Simulation summary

compound	case	method	remark	result
Si(111), with one H on each top Si atom	etch step (*Si)SiHCl2 + HF(g) → *SiH + SiHCl2F(g) (HF breaking the last Si-Si back bond), 1.15 nm² cell	rev-vdW-DF2//r2SCAN+rVV10	not checked against measurements	energy change on adsorption of the intact reactant (negative if bound) -0.21 eV; overall reaction energy (isolated reactants to isolated products) -0.93 eV; ΔE (separated reactants → adsorbed products) -1.15 eV; energy required to desorb the volatile reaction product 0.21 eV
α-cristobalite SiO$_{2}$(101) with single silanols (one OH per surface Si) at 4.9 per nm²	reaction O-VOCl2* + H2O → O-VOCl(OH)* + HCl (co-reactant's ligand exchange; following O-H* + VOCl3 → O-VOCl2* + HCl; the grafted V is bonded to one O of the surface), 1.63 nm² surface cell	r2SCAN+rVV10	not checked against measurements	energy of adsorption before reaction, with negative values for bound states -0.71 eV; reaction energy ΔE, separated reactants → separated products 0.20 eV; ΔE$_{rxn}$ from the separated reactants to the separated products, at the most favourable site found 0.03 eV; ΔE$_{rxn}$ from the separated reactants to the adsorbed products, prior to desorption -0.30 eV; E$_{des}$ (product) 0.50 eV
clean Si0.5Ge0.5(001)-2×1, strained to the lattice of Si (−2.0%)	reaction SiH4(g) → SiH3* + H* (dissociative adsorption) at the two atoms of one dimer (bare Ge and bare Ge), 2.36 nm² cell	HSE06-D3(BJ)//r2SCAN+rVV10	not checked against measurements; one random arrangement of the alloy	energy of adsorption before reaction, with negative values for bound states -0.42 eV; overall reaction energy, from the separated reactants to the product -1.60 eV
β-Si$_{3}$N$_{4}$(0001) with surface group densities of 6.0 nm⁻² for NH$_{2}$ and 6.0 nm⁻² for NH	etch step (*N)2(*NH)SiCl + HF(g) → (*N)2SiClF···*NH2 (HF adding across the Si-N back bond (to *NH)), 1.50 nm² surface cell	r2SCAN+rVV10	not checked against measurements	energy change on adsorption of the intact reactant (negative if bound) -0.76 eV; energy of the product state with respect to the non-interacting reactants 0.17 eV; reaction energy E$_{rxn}$ of product formation at the best site located, referenced to infinitely separated reactants 0.12 eV